DFT results

With HISS, we obtain for Sr substituting for La (Sr_La) (3-fold site) in Pt2La7Te2 in Imm2, orthorhombic (on 1 of 21 sublattice sites) a D(E) averaged from about 0.4 eV below to about 0.4 eV above EF of 0.745 states/eV per atom.
With r²SCAN+D3(BJ), we obtain for the GeSiCSn (010) surface in Pmm2, orthorhombic (t_film = 9.4 Å) a specific surface energy of 1.38 J/m2.
Calculations on the ZrMgSe2 (10-10) surface in P6_3/mmc, hexagonal (t_film = 9.6 Å) with HISS (remark: doubtful) yield a work function of 4.00 eV.
With GGA-PBEsol, we obtain for HgCu2SiS4 in I-42m, tetragonal a formation energy of -0.44 eV atom⁻¹.
With r²SCAN+SOC, we obtain for Cd substituting for Ta in TaPd2 in Immm (1 in 9) (remark: doubtful: it includes the strain energy of another functional's geometry) a substitution energy E_sub of 0.91 eV.
With r²SCAN, we obtain for Cu5Ge in C2/m, monoclinic a shortest interatomic distance d_min of 2.507 angstrom.
With r²SCAN, we obtain for InZnLa in P31m, trigonal a cell length a of 7.559 angstrom and a c-axis length of 4.561 angstrom.
With r²SCAN+D3(BJ), we obtain for Au3InSb2 in I4/mmm a D(E) averaged from about 0.2 eV below to about 0.2 eV above EF of 0.389 states/eV per atom.
With HSEsol, we obtain for Ni2HoGe2 in I4/mmm, tetragonal (remark: not the ground state) a D(E) averaged from about 0.2 eV below to about 0.2 eV above EF of 0.966 states/eV per atom, a spin polarization P close to the Fermi level of -74.30 % and a largest local magnetic moment (spin contribution) of 3.578 μ_B.
Calculations on Ag7Zn2Ga2 in Imm2 with vdW-DF2 (remark: doubtful: it includes the strain energy of another functional's geometry) yield a formation energy of 0.16 eV atom⁻¹.
With MACE-MPA-0 (machine-learned potential), we obtain for N substituting for O in KBaTa2O6 in I4/mmm (1 in 18) a substitution energy E_sub of 2.74 eV.
With TASK, we obtain for the Ni2YbGe2 (100) surface in I4/mmm, tetragonal (t_film = 6.0 Å) a work function of 3.57 eV.
With r²SCAN, we obtain for Ba2FeNbO6 in Fm-3m (remark: not the ground state; doubtful) an effective mass of electrons of 0.72 m_e.
Calculations on a neutral Ge vacancy (5-fold site) in Ca2Cu4ZnGe3 in P-4m2 (30-atom cell, from the pure elements) with r²SCAN+rVV10 yield a formation energy E_f of 2.00 eV.
Calculations on the (11-20) surface of Pb2Cd2SnSe5 in R-3m (8.4 Å film) with r²SCAN yield a CBM depth below vacuum of 3.64 eV.
With PBEsol+DMFT, we obtain for Fe substituting for Cu (next to 12 Cu) in CoCu4Al2 in R-3m (25% Fe) a largest screened d-shell local moment in the paramagnetic phase of 2.318 μ_B and a largest instantaneous d-shell magnetic moment of 2.621 μ_B.